crystal; space group; case; functional; remark; result
bulk GaF3; R-3c; etch reaction GaF3(s) + 3 HCl(g) → GaCl3(g) + 3 HF(g); ωB97M-V//r²SCAN+rVV10; only r2SCAN+rVV10 has a lab check's verdict; overall reaction energy per atom removed 1.57 eV
zinc-blende SiGe; F-43m; interstitial Mn, an ordered alloy, net spin 4 μB at charge +1 and 3 μB at charge 0; DFT-HSE06; the spin is unsure; "mass-weighted displacement ΔQ between the charge states (+1/0) 1.62 amu^½ Å; largest displacement of an atom between the charge states (+1/0) 0.08 Å"